Computed values

## Pb5 Rh4 in Fmmm, crystal structure from r²SCAN, cell edges a, b, c in order of increasing length
r2SCAN + Boltzmann transport with a constant mean free path results
remark: this method missed its lab check
295 K Hall concentration (unsigned, from the mean Hall coefficient): 1.83 ×10²² cm⁻³
Hall mobility per nm of mean free path at 295 K: 1.28 cm²/Vs

## LaRuGe in P4/nmm, r2SCAN structure
PBEsol + Boltzmann transport with a constant mean free path results
remark: the same calculation in r2SCAN missed its lab check
295 K Hall concentration (unsigned, from the mean Hall coefficient): 3.30 ×10²² cm⁻³
Hall mobility per nm of mean free path at 295 K: 1.19 cm²/Vs

## C14 ScRu2, after r2SCAN structural relaxation
LAK + Boltzmann transport with a constant mean free path results
remark: the same calculation in r2SCAN missed its lab check; so anisotropic that a polycrystal's value can lie far from the mean
295 K Hall concentration (unsigned, from the mean Hall coefficient): 6.70 ×10²² cm⁻³
Hall mobility per nm of mean free path at 295 K: 0.905 cm²/Vs

## Au2 Ca1 Ge2 in I4/mmm, after r2SCAN structural relaxation
HSE06 + Boltzmann transport with a constant mean free path results
remark: the same calculation in r2SCAN missed its lab check
295 K Hall concentration (unsigned, from the mean Hall coefficient): 8.09 ×10²² cm⁻³
Hall mobility per nm of mean free path at 295 K: 0.535 cm²/Vs

## L12 YPt3 in Pm-3m, r2SCAN structure
LAK + Boltzmann transport with a constant mean free path results
remark: the same calculation in r2SCAN missed its lab check
295 K Hall concentration (unsigned, from the mean Hall coefficient): 2.08 ×10²² cm⁻³
Hall mobility per nm of mean free path at 295 K: 2.75 cm²/Vs

## Li1 Pd2 Sn1 in Fm-3m, after r2SCAN structural relaxation
HSE06 + Boltzmann transport with a constant mean free path results
remark: the same calculation in r2SCAN missed its lab check; the lattice has imaginary phonons at 295 K in one or more functionals
295 K Hall concentration (unsigned, from the mean Hall coefficient): 103 ×10²² cm⁻³
Hall mobility per nm of mean free path at 295 K: 0.0732 cm²/Vs

## Ge1 Rh1 Zr1 in Pnma, r2SCAN cell and atomic positions, with c > a > b
PBEsol + Boltzmann transport with a constant mean free path results
remark: the same calculation in r2SCAN missed its lab check
295 K Hall concentration (unsigned, from the mean Hall coefficient): 6.78 ×10²² cm⁻³
Hall mobility per nm of mean free path at 295 K: 0.547 cm²/Vs

## HfBeSi in P63/mmc, r2SCAN structure
r2SCAN + spin-orbit coupling + Boltzmann transport with a constant mean free path results
remark: the same calculation in r2SCAN missed its lab check
295 K Hall concentration (unsigned, from the mean Hall coefficient): 0.270 ×10²² cm⁻³
Hall mobility per nm of mean free path at 295 K: 3.72 cm²/Vs

## Mo3Ni2N in P4132, r2SCAN structure
r2SCAN + spin-orbit coupling + Boltzmann transport with a constant mean free path results
remark: the same calculation in r2SCAN missed its lab check; may not be converged
295 K Hall concentration (unsigned, from the mean Hall coefficient): 2.47 ×10²² cm⁻³
Hall mobility per nm of mean free path at 295 K: 0.612 cm²/Vs

## Os1 Ta1 Te4 in Pmn21, crystal structure from r²SCAN, cell edges a, b, c in order of increasing length
LAK + Boltzmann transport with a constant mean free path results
remark: the same calculation in r2SCAN missed its lab check; without dispersion, so weakly bound layers or chains may lie too far apart; so anisotropic that a polycrystal's value can lie far from the mean
295 K Hall concentration (unsigned, from the mean Hall coefficient): 0.220 ×10²² cm⁻³
Hall mobility per nm of mean free path at 295 K: 4.28 cm²/Vs

## Lu1 Pd2 Si1 in Pnma, DFT structure at the r2SCAN level, a axis longest and c shortest
r2SCAN + spin-orbit coupling + Boltzmann transport with a constant mean free path results
remark: the same calculation in r2SCAN missed its lab check; so anisotropic that a polycrystal's value can lie far from the mean
295 K Hall concentration (unsigned, from the mean Hall coefficient): 1.31 ×10²² cm⁻³
Hall mobility per nm of mean free path at 295 K: 1.62 cm²/Vs

## B2 ZrOs, after r2SCAN structural relaxation
PBEsol + Boltzmann transport with a constant mean free path results
remark: the same calculation in r2SCAN missed its lab check
295 K Hall concentration (unsigned, from the mean Hall coefficient): 2.08 ×10²² cm⁻³
Hall mobility per nm of mean free path at 295 K: 1.68 cm²/Vs

## K in Im-3m, r2SCAN structure
r2SCAN + Boltzmann transport with a constant mean free path results
remark: this method missed its lab check
295 K Hall concentration (unsigned, from the mean Hall coefficient): 1.31 ×10²² cm⁻³
Hall mobility per nm of mean free path at 295 K: 2.09 cm²/Vs

## Pd5 Si1 Sn1 in P4/mmm, after r2SCAN structural relaxation
r2SCAN + Boltzmann transport with a constant mean free path results
remark: this method missed its lab check; the bands' parts of the mean Hall coefficient nearly cancel, so unequal scattering could change even its sign
295 K Hall concentration (unsigned, from the mean Hall coefficient): 1.57 ×10²² cm⁻³
Hall mobility per nm of mean free path at 295 K: 1.36 cm²/Vs

## Ba1 Cd4 Pt2 in P42/mnm, after r2SCAN structural relaxation
LAK + Boltzmann transport with a constant mean free path results
remark: the same calculation in r2SCAN missed its lab check
295 K Hall concentration (unsigned, from the mean Hall coefficient): 8.69 ×10²² cm⁻³
Hall mobility per nm of mean free path at 295 K: 0.401 cm²/Vs

## Ti2InN MAX phase, after r2SCAN structural relaxation
r2SCAN + spin-orbit coupling + Boltzmann transport with a constant mean free path results
remark: the same calculation in r2SCAN missed its lab check
295 K Hall concentration (unsigned, from the mean Hall coefficient): 1.94 ×10²² cm⁻³
Hall mobility per nm of mean free path at 295 K: 1.89 cm²/Vs